Calculated properties

* aqueous conversion of [Ru(CH2N5)(CH3N5)(OH)2(H2O)2] (octahedral, doublet, ligand bound by 2 ring N, protonated at ring N) to [Ru(CH2N5)2(OH)(H2O)3] (octahedral, doublet, ligand bound by 2 ring N), balanced by liquid water; ligand, in any protonation state: 5-aminotetrazolate: r2SCAN-D4/SMD//B3LYP-D4 with no outer waters (remark: not checked against measurements) standard-state Gibbs free energy change (25 °C) 12.8 kJ/mol
* the aqueous conversion of [Ca(H2SiO4)(H2O)6] (capped octahedral, singlet, ligand bound by 1 O, protonated at O ×2) to [Ca(H3SiO4)(OH)(H2O)6] (dodecahedral, singlet, ligand bound by 1 O, protonated at O ×3), balanced by liquid water; ligand, in any protonation state: silicate: r2SCAN-D4/SMD//B3LYP-D4 with no outer waters (remark: not checked against measurements) standard-state Gibbs free energy change (25 °C) -0.1 kJ/mol
* aqueous conversion of [Y(C6H4O2)(OH)(H2O)5] (dodecahedral, singlet, ligand bound by 2 phenolic O) to [Y(C6H4O2)(OH)(H2O)3] (octahedral, singlet, ligand bound by 2 phenolic O), balanced by liquid water; ligand, in any protonation state: catecholate: LC-ωPBE-D3(BJ)/SMD//B3LYP-D4 with no outer waters (remark: not checked against measurements) standard-state Gibbs free energy change (25 °C) -7.9 kJ/mol
* aqueous conversion of [HfF4(H2O)4] (dodecahedral, singlet) to [HfF4(H2O)3] (capped trigonal prismatic, singlet), reaction balanced with liquid water: ωB97M-V/SMD//B3LYP-D4 with no outer waters (remark: not checked against measurements) standard-state Gibbs free energy change (25 °C) -11.1 kJ/mol
* aqueous conversion of [Sc(C2H4NO2)(OH)(H2O)4]⁺ (pentagonal bipyramidal, singlet, ligand bound by 1 amine N and 1 carboxyl O) to [Sc(C2H4NO2)(OH)(H2O)3]⁺ (octahedral, singlet, ligand bound by 1 amine N and 1 carboxyl O), balanced by liquid water; ligand, in any protonation state: glycinate: PBE0-D3(BJ)/SMD//B3LYP-D4 with no outer waters (remark: not checked against measurements) standard-state Gibbs free energy change (25 °C) -8.3 kJ/mol
* aqueous conversion of [Y(C2H4O7P2)(H2O)4]⁻ (capped trigonal prismatic, singlet, ligand bound by 3 phosphoryl O, protonated at alcohol O) to [Y(C2H5O7P2)(OH)(H2O)4]⁻ (dodecahedral, singlet, ligand bound by 3 phosphoryl O, protonated at alcohol O and phosphoryl O), balanced by liquid water; ligand, in any protonation state: 1-hydroxyethane-1,1-diphosphonate: ωB97M-V/SMD//B3LYP-D4 with 12 explicit outer waters and a learned potential's vibrations (remark: not checked against measurements; unsure by about 10 kJ/mol) standard-state Gibbs free energy change (25 °C) 9.0 kJ/mol
* aqueous conversion of [MoO(C6H4O2)(C6H5O2)2] (distorted octahedral, singlet, ligand bound by 4 phenolic O and 1 phenolic OH, protonated at coordinated phenolic O and phenolic O) to [MoO2(C6H5O2)2(C6H6O2)] (octahedral, singlet, ligand bound by 2 phenolic O and 2 phenolic OH, protonated at coordinated phenolic O ×2 and phenolic O ×2), balanced by liquid water; ligand, in any protonation state: catecholate: LC-ωPBE-D3(BJ)/SMD//B3LYP-D4 with no outer waters (remark: not checked against measurements) standard-state Gibbs free energy change (25 °C) 5.9 kJ/mol
* aqueous conversion of [Sr(C2H4NO2)(OH)(H2O)6] (distorted dodecahedral, singlet, ligand bound by 1 carboxyl O) to [Sr(C2H4NO2)(OH)(H2O)4] (octahedral, singlet, ligand bound by 1 carboxyl O), balanced by liquid water; ligand, in any protonation state: glycinate: ωB97M-V/SMD//B3LYP-D4 with no outer waters (remark: not checked against measurements) standard-state Gibbs free energy change (25 °C) 3.3 kJ/mol
* the aqueous conversion of [Zn(C2H6O7P2)(H2O)4] (octahedral, singlet, ligand bound by 2 phosphoryl O, protonated at alcohol O and phosphoryl O ×2) to [Zn(C2H6O7P2)(H2O)4] (trigonal bipyramidal, singlet, ligand bound by 1 phosphoryl O, protonated at alcohol O and phosphoryl O ×2), ligand, in any protonation state: 1-hydroxyethane-1,1-diphosphonate: LC-ωPBE-D3(BJ)/SMD//B3LYP-D4 with no outer waters (remark: not checked against measurements) standard-state Gibbs free energy change (25 °C) 15.5 kJ/mol
* aqueous conversion of [TaO(H2SiO4)(OH)3(H2O)]²⁻ (distorted octahedral, singlet, ligand bound by 1 O, protonated at O ×2) to [TaO(H2SiO4)(OH)3]²⁻ (octahedral, singlet, ligand bound by 2 O, protonated at O ×2), balanced by liquid water; ligand, in any protonation state: silicate: ωB97M-V/SMD//B3LYP-D4 with no outer waters (remark: not checked against measurements) standard-state Gibbs free energy change (25 °C) 1.2 kJ/mol
* aqueous conversion of [Pb(C3H2O4)2(H2O)]²⁻ (distorted seesaw, singlet, ligand bound by 3 carboxyl O) to [Pb(C3H2O4)2]²⁻ (seesaw, singlet, ligand bound by 4 carboxyl O), balanced by liquid water; ligand, in any protonation state: malonate: r2SCAN-D4/SMD//B3LYP-D4 with no outer waters (remark: not checked against measurements) standard-state Gibbs free energy change (25 °C) -8.5 kJ/mol
* aqueous conversion of [Cu(C6H5O3)(H2O)4]⁺ (octahedral, doublet, ligand bound by 1 carbonyl O and 1 phenolic O) to [Cu(C6H5O3)(H2O)3]⁺ (square pyramidal, doublet, ligand bound by 1 carbonyl O and 1 phenolic O), balanced by liquid water; ligand, in any protonation state: maltolate: r2SCAN-D4/SMD//B3LYP-D4 with no outer waters (remark: not checked against measurements) standard-state Gibbs free energy change (25 °C) -3.8 kJ/mol
* aqueous conversion of [Ti(C6H6O7)(OH)(H2O)2] (distorted octahedral, doublet, ligand bound by 1 alcohol OH and 2 carboxyl O, protonated at carboxyl O and coordinated alcohol O) to [Ti(C6H5O7)(H2O)3] (octahedral, doublet, ligand bound by 1 alcohol O and 2 carboxyl O, protonated at carboxyl O), balanced by liquid water; ligand, in any protonation state: citrate: LC-ωPBE-D3(BJ)/SMD//B3LYP-D4 with no outer waters (remark: not checked against measurements) standard-state Gibbs free energy change (25 °C) -4.2 kJ/mol
* aqueous conversion of [Cu(C10H8N2)(H2O)4]²⁺ (octahedral, doublet, ligand bound by 2 ring N) to [Cu(C10H8N2)(H2O)3]²⁺ (square pyramidal, doublet, ligand bound by 2 ring N), balanced by liquid water; ligand, in any protonation state: 2,2′-bipyridine: r2SCAN-D4/SMD//B3LYP-D4 with no outer waters (remark: not checked against measurements) standard-state Gibbs free energy change (25 °C) 4.2 kJ/mol
* aqueous conversion of [VO(SO4)(H2O)4] (distorted octahedral, doublet, ligand bound by 1 sulfuryl O) to [VO(SO4)(H2O)3] (octahedral, doublet, ligand bound by 2 sulfuryl O), balanced by liquid water; ligand, in any protonation state: sulfate: PBE0-D3(BJ)/SMD//B3LYP-D4 with no outer waters (remark: not checked against measurements) standard-state Gibbs free energy change (25 °C) 1.8 kJ/mol
* aqueous conversion of [Hg(C2O4)2(H2O)2]²⁻ (distorted square pyramidal, singlet, ligand bound by 3 carboxyl O) to [Hg(C2O4)2]²⁻ (tetrahedral, singlet, ligand bound by 4 carboxyl O), balanced by liquid water; ligand, in any protonation state: oxalate: LC-ωPBE-D3(BJ)/SMD//B3LYP-D4 with no outer waters (remark: not checked against measurements) standard-state Gibbs free energy change (25 °C) -25.5 kJ/mol